DFT results

PBEsol ΔSCF on r2SCAN+rVV10 geometries predicts that a Cl atom (bonded to 3 Rh of the surface; one of 2 alike) of reacted Si2Cl6 (split into 2 × Cl2Si (on Rh) and 2 × Cl (on Rh)) on clean Rh(111) (coverage 1.01 × 10¹⁴ cm⁻²) (remark: not checked against measurements; other products may be lower) has a core-level Cl 2p3/2 binding-energy shift (relative to Cl bonded to Si in gaseous Si2Cl6, after adding the adsorbate-free surface's work function) of -2.52 eV. PBEsol ΔSCF on r2SCAN+rVV10 geometries gives a Cl atom (in Cl3Ti; bonded to Ti, and to 2 Mo of the surface; Cl-Ti 2.48 Å, Cl-surface Mo 2.61 Å) of the adsorbed product of the step TiCl4 → TiCl3* + Cl* on bare Mo(110) (coverage 0.89 per nm²) (remark: not checked against measurements; the product may have lower forms) a core-level Cl 2p3/2 binding-energy shift (relative to Cl bonded to Ti in gaseous TiCl4, after adding the adsorbate-free surface's work function) of -1.62 eV. PBEsol ΔSCF on r2SCAN+rVV10 geometries predicts that a Cl atom (in CH3Cl3Ta; bonded to Ta; accepting an H bond from O; one of 3 alike) of the adsorbed product of the step O-TaCl4* + AlMe3 → O-TaMeCl3* + AlMe2Cl (earlier: TaCl5 binds at O-H and loses Cl as HCl) on α-cristobalite SiO₂(101) surface with 4.9 single silanol groups per nm² (coverage 0.61 × 10¹⁴ cm⁻²) (remark: not checked against measurements; the product may have lower forms) has a core-level Cl 2p3/2 binding-energy shift (relative to Cl bonded to Ta in gaseous TaCl5, the mean over its unlike such atoms) of -0.99 eV. PBEsol ΔSCF on r2SCAN+rVV10 geometries gives a Cl atom (in Cl2Zr; bonded to Zr) of the adsorbed product of the step O-H* + O-ZrCl3* → (O)2ZrCl2* + HCl (earlier: ZrCl4 binds at O-H and loses Cl as HCl) on hydroxyl-terminated α-Al₂O₃(0001) at a bridging OH coverage of 15.3 nm⁻² (coverage 0.73 × 10¹⁴ cm⁻²) (remark: not checked against measurements; the product may have lower forms) a core-level Cl 2p3/2 binding-energy shift (relative to Cl bonded to Zr in gaseous ZrCl4) of -3.73 eV. PBEsol ΔSCF on r2SCAN+rVV10 geometries gives a Cl atom (bonded to Zr, and to 2 Ru of the surface; one of 2 alike) of intact adsorbed ZrCl4 on clean Ru(0001) (coverage 0.99 × 10¹⁴ cm⁻²) (remark: not checked against measurements) a core-level Cl 2p3/2 binding-energy shift (relative to Cl bonded to Zr in gaseous ZrCl4, after adding the adsorbate-free surface's work function) of -1.76 eV. r2SCAN ΔSCF on r2SCAN+rVV10 geometries gives a Cl atom (in ClMoO2; bonded to Mo, and to Ti of the surface) of reacted MoO2Cl2 (split into ClMoO2 (on Si and Ti) and Cl (on Ti)) on bare, unpassivated (001) surface of the C54 polymorph of TiSi₂ (coverage 0.64 × 10¹⁴ cm⁻²) (remark: not checked against measurements; the thin slab distorts; the surface is metastable, as it has a lower form; other products may be lower) a core-level Cl 2p3/2 binding-energy shift (relative to Cl bonded to Mo in gaseous MoO2Cl2, after adding the adsorbate-free surface's work function) of -3.61 eV, an initial-state part of the Cl 2p3/2 shift (relative to Cl bonded to Mo in gaseous MoO2Cl2, after adding the adsorbate-free surface's work function) of -1.11 eV and a final-state (screening) part of the Cl 2p3/2 shift (relative to Cl bonded to Mo in gaseous MoO2Cl2, after adding the adsorbate-free surface's work function) of -2.50 eV. PBEsol ΔSCF on r2SCAN+rVV10 geometries predicts that a Cl atom (bonded to W; one of 3 alike) of intact adsorbed WCl6 on bare RuAl(110) (coverage 1.00 per nm²) (remark: not checked against measurements; at best metastable, as a reacted form is lower; a charge-transfer final state, so the main line may lie higher) has a core-level Cl 2p3/2 binding-energy shift (relative to Cl bonded to W in gaseous WCl6, after adding the adsorbate-free surface's work function) of -2.81 eV. RPBE ΔSCF on r2SCAN+rVV10 geometries predicts that a Cl atom (bonded to 3 Co of the surface; one of 2 alike) of reacted Si(nPr)Cl3 (split into C3H7ClSi (on Co) and 2 × Cl (on Co)) on clean Co(0001) (coverage 1.19 × 10¹⁴ cm⁻²) (remark: not checked against measurements; other products may be lower) has a core-level Cl 2p3/2 binding-energy shift (relative to Cl bonded to Si in gaseous Si(nPr)Cl3, after adding the adsorbate-free surface's work function) of -2.51 eV.